DFT results

Q: What does r2SCAN meta-GGA give for an O atom (neighbours Ga at 1.82 Å (which has 4 O), In at 2.13 Å (3 O), In at 2.20 Å (6 O); 2.95 Å from the defect) at an O vacancy holding one H (charge -1; as H on metal; the missing O was bonded to 2 In and 1 Zn; nearest metals Zn at 1.7 Å, In at 1.7 Å, In at 2.3 Å, Zn at 3.2 Å and In at 3.3 Å) in amorphous InGaZnO4 of low density (5.53 g/cm³) (remark: not checked against measurements; a learned potential made the glass; metals trap two of the electrons, and in HSE06 such forms are almost never as stable as charge +1; without the cell's charged background, about 0.2 eV higher per unit of positive charge; with the core hole its sign may differ)?
A: The initial-state contribution to the O 1s binding energy shift from the average over O atoms in the defect-free film is -0.26 eV and the O 1s BE shift (initial state only, same atom, defective minus pristine) is -0.68 eV.